{"formula": "CuInSi2O6", "sg": "R3", "case": "+0.5% biaxial strain in the (0001) plane", "xc": "GW (G0W0 from r²SCAN)", "calculated smallest direct gap [eV]": 2.330}
{"formula": "V2CuSe4", "sg": "C2/m", "xc": "MACE-MPA-0 (machine-learned potential)", "shear modulus (Hill average) [GPa]": 22.28, "Young's modulus (Hill average) [GPa]": 56.81, "Poisson's ratio (Hill average)": 0.275, "longitudinal speed of sound in a polycrystal [km/s]": 3.425, "transverse speed of sound in a polycrystal [km/s]": 1.908, "elastic Debye temperature [K]": 238.5}
{"formula": "CdAgSbS4", "sg": "C2", "case": "I-4-ordered", "xc": "r2SCAN", "lattice constant a [Å]": 8.491, "lattice constant b [Å]": 10.40, "lattice constant c [Å]": 6.005, "density [g/cm³]": 4.163, "mean distance to the nearest neighbour [Å]": 2.414}
{"formula": "Zr2TiBi", "sg": "Cmcm", "xc": "PBEsol", "longest distance from Zr to its first shell of neighbours [Å]": 3.424}
{"formula": "IrAgCuAl5", "sg": "P3m1", "xc": "MACE-MPA-0 (machine-learned potential)", "lowest optical phonon at the zone centre (negative if imaginary) [cm⁻¹]": 54.52}
{"formula": "SrBa2I6", "sg": "P-62m", "case": "+0.8% [11-20] uniaxial strain", "xc": "vdW-DF-cx", "calculated band gap [eV]": 2.93}
{"formula": "IrB (iridium monoboride)", "sg": "Cmcm", "case": "(010)-plane biaxial strain: +1.5%", "xc": "HSE06", "density of states within about 0.2 eV of the Fermi level [states/eV per atom]": 0.070, "energy relative to the unstrained cell [meV/atom]": 9.805, "mean in-plane stress, positive in tension [GPa]": 9.213}
{"formula": "MnTiF6 (manganese hexafluorotitanate)", "sg": "P-1", "case": "(010)-plane biaxial strain: -2%", "xc": "HSE12s", "largest spin moment on one atom [μB]": 4.458}
{"formula": "HfRh5", "sg": "Cmmm", "case": "at 2 GPa", "xc": "PBEsol", "volume [Å³ per atom]": 14.2}
{"formula": "Al2Se3S2", "sg": "Cm", "xc": "r²SCAN+D3(BJ)", "density [g/cm³]": 3.607, "mean distance to the nearest neighbour [Å]": 2.366, "lattice constant a [Å]": 12.61, "lattice constant b [Å]": 3.662, "lattice constant c [Å]": 8.815, "β of the conventional cell [°]": 126.6}
{"formula": "Pt2VS6", "sg": "R-3", "case": "↑↓↑↓ spin stacking of (0001) planes", "xc": "rVV10", "volume [Å³ per atom]": 19.0}
{"formula": "Li2RbBrCl2", "sg": "Immm", "case": "-0.8% [010] uniaxial strain", "xc": "PBEsol", "remark": "doubtful", "hole mass (harmonic mean over directions) [m_e]": 1.099}